Simulation summary

According to rev-vdW-DF2, CH₂ on CH₃-precovered Ru(0001) (5.9 CH₃/nm²) (1.02 nm² cell) (remark: this method missed its lab check on clean surfaces) has a formation energy (reference species: CH₄(g), H₂(g)) of 0.65 eV and an adsorption energy difference from the bare surface (positive if weaker) of 0.25 eV.
At the HSEsol level, a Ca–F defect pair (Ca_La–F_O) in rhombohedral LaAlO₃ (in its lowest form at each charge) (remark: rough, as the host's stress is far from linear; depends on the cell's size; not checked against measurements) shows a dε(+1/0)/dP, referenced to the VBM of -3 meV/GPa and a d(E_C − E_T)/dp, +1/0 level of -8 meV/GPa.
At the LAK on r2SCAN geometries level, a Ga atom (bonded to 4 O; 4.00 Å from the defect) at an O vacancy with one H 3.9 Å away (charge -1; as H on metal; the missing O was bonded to 3 Ga; the metals nearest to the vacant site are Ga at 1.3 Å, Ga at 1.5 Å, Zn at 1.8 Å, Zn at 3.2 Å and Zn at 3.3 Å) in Ga-Zn-O in the amorphous phase (Ga:Zn at. ratio 1:1) (remark: such values missed their lab check; a learned potential made the glass; metals trap two of the electrons) shows a ⁷¹Ga NMR quadrupolar coupling parameter C_Q of 18.8 MHz.
According to r2SCAN+rVV10, a rutile cell of 16 TiO₂ formula units in which 1 Zn and 2 Sb occupy Ti sites (lowest arrangement found, stress-free, space group P1, the ideal rutile cell's axes a ≤ b) (remark: not checked against measurements; the rutile cell can't hold a distortion that may lower it; its symmetry isn't settled) has a length of lattice vector a of 4.608 Å, a lattice parameter b of 4.608 Å, a c-axis length of 2.978 Å, a V_f.u. of 31.61 Å³ and a max. cell-angle deviation from 90° of 0.2 °.